water attack that cleaves the Ti–N bond of the oxidized titanium nitride surface model TiF₃-NHTi(OH)₃ in an aqueous medium, neat H₂O, hydrolytic route, 3 added explicit H₂O / r2SCAN-D4/SMD//B3LYP-D4 (remark: this method missed its lab check; the metal has fewer neighbors than in many solids, so may react far more easily than its film; the metal may hold too few waters; ωB97M-V's barriers on metals are below measured ones; forms with a further bridge, which can be much lower, were left out) / Gibbs energy barrier at 25 °C (largest rise from the reactants or any minimum reached first): 30.0 kJ/mol / log10 of the Eyring rate per bond in s⁻¹ (25 °C, in pure water): 7.5
Si-H bond of Si(SiH₃)(OH)₂-H, a cluster model of Si, cleaved in water by F⁻ with NH₄⁺, 3 additional explicit water molecules, 1 M preassociated etchant, associative pathway / r2SCAN-D4/SMD//B3LYP-D4 (remark: this method missed its lab check) / Gibbs energy barrier at 25 °C (largest rise from the reactants or any minimum reached first): 41.5 kJ/mol / log10 of the Eyring rate per bond in s⁻¹ (25 °C, 1 mol/L of preassociated etchant): 5.5
aqueous Ge–Ge bond scission in the Ge model cluster Ge(GeH₃)(OH)₂–GeH₃ by HF, no further explicit waters, etchant at 1 mol/L, direct path with no adduct / ωB97M-V/C-PCM//B3LYP-D4 (remark: this method missed its lab check; ωB97M-V's barriers for Ge and SiGe are far above those from measured etch rates) / Gibbs energy barrier at 25 °C (largest rise from the reactants or any minimum reached first): 185.8 kJ/mol / log10 of the Eyring rate per bond in s⁻¹ (25 °C, 1 mol/L of etchant): -19.8
the aqueous cleavage of the Si-O bond of Si(CH3)2(OH)-OSiH3 (a cluster model of a low-k organosilicate) by two HF, 3 further explicit waters, etchant at 1 mol/L, its parts already together, an alternative to the lowest path found, direct path with no adduct / r2SCAN-D4/SMD//B3LYP-D4 (remark: this method missed its lab check) / Gibbs energy barrier at 25 °C (largest rise from the reactants or any minimum reached first): 77.1 kJ/mol
the aqueous cleavage of the Al-O bond of AlF2(H2O)-OAl(OH)2(H2O) (a cluster model of Al2O3) by OH⁻, 3 further explicit waters, etchant at 1 mol/L, hydrolysis / ωB97M-V/SMD//B3LYP-D4 (remark: this method missed its lab check; the metal has fewer neighbors than in many solids, so may react far more easily than its film; the metal may hold too few waters; ωB97M-V's barriers on metals are below measured ones; forms with a further bridge, which can be much lower, were left out) / Gibbs energy barrier at 25 °C (largest rise from the reactants or any minimum reached first): 23.3 kJ/mol / log10 of the Eyring rate per bond in s⁻¹ (25 °C, 1 mol/L of etchant): 8.7
Si-Si back-bond oxidation of edge SiH(OH)-Si on an H-saturated Si10 cluster mimicking a (100) silicon face, by peroxyacetic acid and HF in water, +3 explicit H2O, [etchant] = 1 mol/L, preassociated, alternative to the lowest path, stepwise oxidation / LC-ωPBE-D3(BJ)/SMD//B3LYP-D4 (remark: this method missed its lab check) / Gibbs energy barrier at 25 °C (largest rise from the reactants or any minimum reached first): 104.6 kJ/mol
aqueous-phase reaction of HF₂⁻ and NH₄⁺ with the silicon cluster model SiH(SiH₃)(OH)-SiH₃ that breaks the Si–Si bond, 3 additional explicit water molecules, 1 M preassociated etchant, associative pathway / ωB97M-V/SMD//B3LYP-D4 (remark: this method missed its lab check) / Gibbs energy barrier at 25 °C (largest rise from the reactants or any minimum reached first): 76.1 kJ/mol / log10 of the Eyring rate per bond in s⁻¹ (25 °C, 1 mol/L of preassociated etchant): -0.5
reaction of H₂O₂ with Ge(SiH₃)₃–OH (model compound for SiGe) in water that cleaves the Ge–O linkage but not the reagent's O–O bond, explicit solvation by 3 extra waters, 1 molar etchant, direct channel, not via an adduct / ωB97M-V/SMD//B3LYP-D4 (remark: this method missed its lab check) / Gibbs energy barrier at 25 °C (largest rise from the reactants or any minimum reached first): 100.9 kJ/mol / log10 of the Eyring rate per bond in s⁻¹ (25 °C, 1 mol/L of etchant): -4.9 / log10 of the second-order Eyring rate constant per bond in L mol⁻¹ s⁻¹ (25 °C, dilute limit): -4.9